DFT results

PBEsol+DMFT run on NiBiNO [P4/nmm], pressurized to 6 GPa finished: highest long-lived on-site d-electron moment in the paramagnetic (PM) phase = 0.055 Bohr magnetons, maximum instantaneous local moment of a d shell = 1.066 Bohr magnetons, quasiparticle mass enhancement 1/Z = 1.167